Calculated properties

Task: estimate the G₀W₀@r2SCAN (with r2SCAN's spin-orbit coupling added) result for Al2TeSe (space group P63mc).
Answer: computed least direct gap by G0W0 with spin-orbit coupling 2.53 eV and computed excess of the least direct gap over the band gap by G0W0 with spin-orbit coupling 0.52 eV

Q: What does G₀W₀@r2SCAN (with r2SCAN's spin-orbit coupling added) give for Cd₃SeS₂ (space group Cc, No. 9)?
A: The computed least direct gap by G0W0 with spin-orbit coupling is 2.04 eV and the computed excess of the least direct gap over the band gap by G0W0 with spin-orbit coupling is 0.00 eV.

Task: estimate the G₀W₀@r2SCAN result for 4H-AlN (space group P6₃mc, No. 186).
Answer: computed least direct gap by G0W0 with spin-orbit coupling 6.32 eV and computed excess of the least direct gap over the band gap by G0W0 with spin-orbit coupling 0.21 eV

Task: estimate the G₀W₀@r2SCAN (with r2SCAN's spin-orbit coupling added) result for AlOBr (space group Pca2₁, No. 29).
Answer: computed least direct gap by G0W0 with spin-orbit coupling 5.95 eV and computed excess of the least direct gap over the band gap by G0W0 with spin-orbit coupling 0.00 eV

Task: estimate the G₀W₀@r2SCAN (with r2SCAN's spin-orbit coupling added) result for SnTl₄S₄ (space group C2/m, No. 12).
Answer: computed least direct gap by G0W0 with spin-orbit coupling 1.35 eV and computed excess of the least direct gap over the band gap by G0W0 with spin-orbit coupling 0.07 eV

Q: What does G₀W₀@r2SCAN (with r2SCAN's spin-orbit coupling added) give for CsSbTe2 (space group R-3m)?
A: The computed least direct gap by G0W0 with spin-orbit coupling is 1.54 eV and the computed excess of the least direct gap over the band gap by G0W0 with spin-orbit coupling is 0.42 eV.

Q: What does G₀W₀@r2SCAN (with r2SCAN's spin-orbit coupling added) give for AlBiO₃ (space group P2₁2₁2₁, No. 19)?
A: The computed least direct gap by G0W0 with spin-orbit coupling is 5.09 eV and the computed excess of the least direct gap over the band gap by G0W0 with spin-orbit coupling is 0.17 eV.

Task: estimate the G₀W₀@r2SCAN (with r2SCAN's spin-orbit coupling added) result for VBi₂NaO₆ (space group Cc, No. 9).
Answer: computed least direct gap by G0W0 with spin-orbit coupling 4.25 eV and computed excess of the least direct gap over the band gap by G0W0 with spin-orbit coupling 0.09 eV

Q: What does G₀W₀@r2SCAN give for Be₂Mg₂ON₂ (space group R3̄m, No. 166)?
A: The computed least direct gap by G0W0 with spin-orbit coupling is 6.51 eV and the computed excess of the least direct gap over the band gap by G0W0 with spin-orbit coupling is 0.02 eV.

Q: What does G₀W₀@r2SCAN (with r2SCAN's spin-orbit coupling added) give for HgCd3Te4 (space group I-42m)?
A: The computed least direct gap by G0W0 with spin-orbit coupling is 1.01 eV and the computed excess of the least direct gap over the band gap by G0W0 with spin-orbit coupling is 0.00 eV.